Calculated properties

When rhombohedral InAlZnO4 (R3m, #160) is calculated with SCAN (remark: doubtful: it includes the strain energy of another functional's geometry), the E_form is -2.33 eV atom⁻¹. We ran SevenNet-l3i5 (machine-learned potential) on triclinic GeSnSi4N8 (P1, #1) and found that its E_form is -0.58 eV atom⁻¹.